Q: What does HSE06+D3(BJ) give for Cd$_{4}$Br$_{5}$Cl$_{3}$ in Pm, #6?
A: The shear modulus (Hill average) is 10.86 GPa, the Young's modulus (Hill average) is 28.15 GPa, the highest zone-centre vibration of the computed cell is 221.9 cm⁻¹, the energy of mixing from CdBr2 and CdCl2 in the R-3m structure is 3.554 meV/atom and the Poisson's ratio (Hill average) is 0.297.

Task: estimate the r2SCAN result for InAlP$_{2}$ in P$\bar{4}$m2, #115 ((001)-plane biaxial strain: +1%).
Answer: energy relative to the unstrained cell 1.608 meV/atom and mean in-plane stress, positive in tension 1.124 GPa

Q: What does PBEsol give for BaZnIn$_{3}$ in I$\bar{4}$m2, #119 (remark: without LO-TO splitting)?
A: The highest zone-center phonon frequency is 157 cm⁻¹.

Task: estimate the r2SCAN+D3(BJ) result for Mo3WS4Se4 in P1.
Answer: volume 19.2 Å³ per atom